Computed values

At the r²SCAN level, monoclinic InSn₃Bi(010) (space group No. 11) (film 6.0 angstroms in thickness) shows a computed electronic band gap of 0.0 eV.
According to PBEsol, a (10-10) thin film of Ca₂RhZn₃ (slab thickness of about 9 Å, surface indexed in the ordered cell) has a DOS near EF (about ±0.2 eV) of 0.568 states/eV per atom.
According to PBEsol, monoclinic Mg₄Pt₂Ga₃ (space group No. 12) has a lowest ω_opt(Γ) (< 0 if imaginary) of 66.48 cm⁻¹.
According to PBEsol, a neutral Mg-site vacancy (VMg) (next to 4 Ga and 8 Mg) in tetragonal Mg₆GaSn (space group No. 123) (32-site supercell, all Δμ = 0 relative to the elemental phases) has a ΔEf of 0.6 eV.
At the HSE06 level, tetragonal MoPt₄ (space group No. 87) shows a DOS near EF (about ±0.2 eV) of 0.654 states/eV per atom.
At the r2SCAN+SOC level, a neutral Nb-site vacancy (VNb) in tetragonal NbRu₃Al₂ (space group No. 123) (24-site supercell, all Δμ = 0 relative to the elemental phases) (remark: doubtful) shows a ΔEf of 4.4 eV.
According to PBEsol, the (001) surface of V2MoO6 (space group P42/mnm) (8.2 Å film) has a surface formation energy of 1.3 J/m^2.
At the LDA level, tetragonal ZrTi₂C₃(110) (space group No. 139) (film 6.7 angstroms in thickness) shows a workfunction of 4.5 eV.